According to r2SCAN, Hg4SSe2Te (No. 115) has a volume of 30 Å³ per atom.